formula & space group & functional & lowest ω_opt(Γ) (< 0 if imaginary) [cm-1] \\
\hline
Pd3Ti5 & P4/mmm, tetragonal & PET-OMat-S (machine-learned potential) & 63.84 \\